First-principles data

Calculations on the band of the O-H stretch of OH bonded to Si (one mode per cell) at the reacting site after the step Hf-O-H* + ZrCl4 → Hf-O-ZrCl3* + HCl (earlier: HfCl4 binds at O-H and loses Cl as HCl, then H2O replaces the grafted group's Cl with OH, releasing HCl (three times)) on α-cristobalite SiO$_2$(101) with a single-silanol density of 4.9 nm⁻² (lateral cell size 1.6 nm²) with GGA-PBEsol (remark: not checked against measurements; the product may have lower forms) yield an IR band intensity per simulation cell (electric field along the surface normal) of 1.0 km/mol. With r2SCAN+rVV10, we obtain for the band of the antisymmetric stretch of H bonded to two Si (one mode per cell) at the reacting site after the step Cl* + H* → HCl(g) (with both atoms from the first of two neighbouring top atoms that aren't dimerised (SiH-Cl and SiH-H); each site atom also has an outer H) on otherwise H-terminated Si(001)-2×1 (lateral cell size 2.4 nm²) (remark: not checked against measurements; the product may have lower forms) an IR band intensity per simulation cell (electric field along the surface normal) of 7.1 km/mol. Calculations on the band of the symmetric Ru-C stretch of CH3 bonded to three Ru (one mode per cell) at the reacting site after the step OMe* → O* + CH3* (earlier: OMe is adsorbed alone) on bare Ru(0001) (1.0 nm² cell) with r2SCAN+rVV10 (remark: not checked against measurements; the product may have lower forms) yield an IR band intensity per simulation cell (electric field along the surface normal) of 0.3 km/mol. Calculations on the band of the twist of NH2 bonded to Hf and Si (mixed with the wag of NH2 bonded to Hf and Si; one mode per cell) at the reacting site after the step N-H* + HfCl4 → N-HfCl3* + HCl on (10$\bar{1}$0)-oriented β-Si$_3$N$_4$ with 4.5 NH$_2$ and 4.5 NH surface species per nm² (lateral cell size 1.3 nm²) with GGA-PBEsol (remark: not checked against measurements; the product may have lower forms; rough, from few k-points) yield an integrated IR absorption intensity per cell, summed over both in-plane polarisations of 280 km/mol. With rev-vdW-DF2, we obtain for the band of the symmetric Co-C stretch of CH bonded to two C and Co (one mode per cell) at the reacting site after the step CoCp(CO)2 → Co(C5H5)(CO)* + CO* on bare Ir(111) (1.0 nm² cell) (remark: not checked against measurements; the product may have lower forms) an IR band intensity per simulation cell (electric field along the surface normal) of 0.7 km/mol. With GGA-PBEsol, we obtain for the band of the bend of OH bonded to two Zn (mixed with the bend of OH bonded to Ga; the higher in wavenumber of 2 such; one mode per cell) at the reacting site before the step O-SiH3* + H2O → O-SiH2(OH)* + H2 (earlier: SiH3(NiPr2) binds at O-H and loses NiPr2 as HNiPr2) on OH-terminated amorphous InGaZnO$_4$ (6.9 OH nm⁻²) (lateral cell size 1.2 nm²) (remark: not checked against measurements; one small patch, and a learned potential made the glass; rough, from few k-points) an integrated IR absorption intensity per cell, summed over both in-plane polarisations of 400 km/mol. With GGA-PBEsol, we obtain for the band of the bend of OH bonded to two Hf (mixed with the bend of OH bonded to three Hf; the 4th highest in wavenumber of 4 such; one mode per cell) at the reacting site after the step O-H* + HfCl4 → O-HfCl3* + HCl on hydroxylated m-HfO$_2$(001) with 7.6 bridging OH/nm² (lateral cell size 1.1 nm²) (remark: not checked against measurements; the product may have lower forms; less sure, as it couples to atoms that were held) an IR band intensity per simulation cell (electric field along the surface normal) of 33 km/mol. Calculations on the band of the bend of GeH bonded to B and two Ge (mixed with the Ge-B stretch of BH2 bonded to two Ge; skeletal bend at GeH bonded to B and two Ge; the lower in wavenumber of 2 such; one mode per cell) at the reacting site after the step BH3(g) → BH2* + H* (at the two atoms of one dimer (bare Ge and bare Ge)) on Ge(001)-2×1 surface without adsorbates (lateral cell size 2.6 nm²) with GGA-PBEsol (remark: not checked against measurements; other bonds also changed, which the equation doesn't show; the product may have lower forms; rough, from few k-points) yield an integrated IR absorption intensity per cell, summed over both in-plane polarisations of 24 km/mol.